Computed values

Y5Rh4Cu (P4/mmm); DFT-r2SCAN; real relative permittivity (n² − k²) at 633 nm -5.9; imaginary part of the relative permittivity at 633 nm 9.0
Cs2RhCl4F2 (C2/m); r2SCAN+rVV10; distance between the nearest rhodium and fluorine atoms 1.92 Å; distance between the nearest rhodium and chlorine atoms 2.32 Å; distance between the nearest cesium and fluorine atoms 3.13 Å
CdAtBr (P21/m); r2SCAN+rVV10 shifted to the HSE06 gap; computed absorption onset relative to the band gap 0.26 eV; direct absorption onset at α = 10 μm⁻¹ 3.58 eV; α_direct at λ = 589 nm 0.00 per μm; ideal solar cell efficiency for a 0.5 μm thick absorber with direct absorption only 9.4 %
monoclinic ordered Rb0.5K1.5CdPb (Pm); r2SCAN shifted to the HSE06 gap; refractive index at 51° from [001] at a wavelength of 589 nm 3.38; index of refraction along b at a wavelength of 589 nm 3.52; refractive index at 589 nm for light polarized at 36° to a 2.17
tetragonal Cu4PtPd4 (I4/mmm); DFT-r2SCAN; average volume per atom 13.6 Å3/atom
orthorhombic Ru4Ti3Sc (Pmmm); DFT-r2SCAN; ε_2^inter(0.5 eV) 19; ε_2^inter(0.75 eV) 15; ε_2^inter(1 eV) 6.3; ε_2^inter(1.25 eV) 9.4; ε_2^inter(1.5 eV) 21; ε_2^inter(2 eV) 35
Sc5Ru4Ir (P4/mmm); DFT-r2SCAN; density of states at the Fermi level 0.59 per eV per atom
rhombohedral strontium hafnate (SrHfO3) (R-3c); DFT-r2SCAN; energy separation ΔE to the next valence band 0.04 eV
tetragonal MoHfRb2N4 (I-4); r2SCAN shifted to the HSE06 gap; long-wavelength limit of the optical refractive index n_∞ 2.33; ε_∞ 5.44; index of refraction n for 589 nm light 2.52; optical birefringence (λ → ∞) 0.007; 589 nm birefringence 0.010; Abbe number 8.3
monoclinic ZrTlF5 (P2_1/c); DFT-r2SCAN; density of states effective mass for electrons 2.1 m₀; effective density of states in the conduction band at room temperature 7.5e+19 cm⁻³; spacing of the two lowest CBs 0.00 eV; hole mass 2.1 m₀; hole DOS effective mass 3.0 m₀; hole effective density of states (Nv) at room temperature 1.3e+20 cm⁻³
body-centered cubic tin; DFT-r2SCAN; L* 95; colour parameter a* -1; CIE b* -2; C* (CIELAB color) 2
monoclinic C11H9N3O2 (P2_1); r2SCAN+SOC; valence-band spin splitting 0.00 meV; CB spin splitting 0.00 meV
C12H12BIN2O3 (P-1); r2SCAN+rVV10; effective mass of electrons 3.60 m₀
YSc2Te (Cmcm); r2SCAN+rVV10; magnetic moment at the Y site 0.12 Bohr magnetons; magnetic moment at the Sc site 0.20 Bohr magnetons
rhombohedral In4AgMg2Ca (R-3m); DFT-r2SCAN; average atomic basin volume of calcium from Bader analysis 14.9 Å3; average atomic basin volume of magnesium from Bader analysis 8.7 Å3; average atomic basin volume of silver from Bader analysis 22.5 Å3; average atomic basin volume of indium from Bader analysis 34.0 Å3
HfNb3Co8 (R3m); DFT-r2SCAN; average atomic basin volume of hafnium from Bader analysis 13.1 Å3; average atomic basin volume of niobium from Bader analysis 14.5 Å3; average atomic basin volume of cobalt from Bader analysis 12.6 Å3
tetragonal Al4ZnPd3La2 (P-4m2); DFT-r2SCAN; average volume per atom 19.9 Å3/atom
La2Pa2Se7 (Imm2); r2SCAN+rVV10; modulus of the Pa atomic spin moment with SO coupling 0.72 Bohr magnetons; total spin mag. moment incl. SO coupling 1.79 μB per formula unit
triclinic C11H9CdN7O4 (P-1); r2SCAN+rVV10; formation enthalpy -0.07 eV per atom
trigonal Zn6PdZr2 (P-3m1); DFT-r2SCAN; Zr-site V_zz 4.40 ×10²¹ V/m²; asymmetry parameter of the electric field gradient at Zr 0.00; Zr quadrupolar coupling magnitude 18.7 MHz; position of the highest-frequency peak in the zirconium NQR spectrum 5.62 MHz; Pd-site V_zz 2.36 ×10²¹ V/m²; asymmetry parameter of the electric field gradient at Pd 0.00
trigonal CoLiRb2H6 (P-3m1); DFT-r2SCAN; 11 component of the elastic stiffness tensor in Voigt notation 42.6 GPa; 12 component of the elastic stiffness tensor in Voigt notation 14.4 GPa; 13 component of the elastic stiffness tensor in Voigt notation -1.7 GPa; 33 component of the elastic stiffness tensor in Voigt notation 68.7 GPa; 44 component of the elastic stiffness tensor in Voigt notation 6.4 GPa; 14 component of the elastic stiffness tensor in Voigt notation 1.9 GPa
monoclinic PtSc5 (C2/m); DFT-r2SCAN; number of 3d electrons per scandium atom in filled states 1.9; band center ε_3d − E_F of occupied Sc states -1.20 eV; number of 5d electrons per platinum atom in filled states 9.0; band center ε_5d − E_F of occupied Pt states -4.03 eV
orthorhombic CrCa4N4 (Pnma); DFT-HSE06; computed bandgap energy 2.41 eV
orthorhombic AuAg2Ca (Cmcm); DFT-r2SCAN; Ca-site V_zz 2.00 ×10²¹ V/m²; asymmetry parameter of the electric field gradient at Ca 0.13; Ca quadrupolar coupling magnitude 1.97 MHz; position of the highest-frequency peak in the calcium NQR spectrum 0.422 MHz; Ag-site V_zz 2.67 ×10²¹ V/m²; asymmetry parameter of the electric field gradient at Ag 0.63